Computed values

Compound	Symmetry	Functional	Bulk modulus B0 [GPa]
In4AsSe3	I4/mmm	r2SCAN+rVV10	66
ZnIn2SnP4	I-4	r2SCAN meta-GGA	71
Ta4CN3	Pm-3m	r2SCAN meta-GGA	351
Rb2Zn3S4 (rubidium zinc sulfide)	Ibam	r2SCAN meta-GGA	33